First-principles data

| Compound | System | Functional | Remark | E_des of the etch product [eV] |
|---|---|---|---|---|
| fluorinated (111) surface of cubic bixbyite In2O3, 3.4 F atoms/nm² | reaction In(OH)* + 2 F* → In vacancy + InF2(OH)(g) at a top In atom (originally bonded to 3 O and 3 F), 1.78 nm^2 surface supercell | r²SCAN+rVV10 | not checked against measurements | 6.75 |
| HfF4(-111) | reaction Hf(C2H5)4* → Hf vacancy + Hf(C2H5)4(g) at a top Hf atom (originally bonded to 6 F), 1.78 nm^2 surface supercell | HSE06-D3(BJ)//r²SCAN+rVV10 | not checked against measurements | 1.99 |
| a-ZrF4 | reaction ZrI3* + F* → Zr vacancy + ZrFI3(g) at a top Zr atom (originally bonded to 6 F), 1.39 nm^2 surface supercell | ωB97M-V//r²SCAN+rVV10 | not checked against measurements; one site of one small amorphous model | 2.04 |
| NiCl2(10-14) | reaction Ni(acnac)* + Cl* → Ni vacancy + NiCl(acnac)(g) (acnac = 4-iminopent-2-en-2-olate) at a top Ni atom (originally bonded to 5 Cl), 1.44 nm^2 surface supercell | RPBE//r²SCAN+rVV10 | not checked against measurements; another spin state is close in energy | 0.43 |